compound, case, theory, remark, result
NiSi2 (nickel disilicide), "close-packed A-step edge (square microfacet) on the (111) face, fluorite (C1) lattice, unreconstructed, monolayer-high step", DFT-PBEsol, the same calculation in r2SCAN+rVV10 missed its lab check; not converged with the slab's thickness or the k-mesh, "ratio of step energies (this one's per length to that of the B step (close-packed, with a triangular microfacet)) 1.97"
MoSi2 (molybdenum disilicide), "ledge along [1-11] on the (110)-oriented surface, C11b, (1×1), step height one layer", DFT-PBEsol, the same calculation in r2SCAN+rVV10 missed its lab check; not converged with the slab's thickness or the k-mesh, ratio of step energies (this one's per length to that of the step along [1-10]) 3.31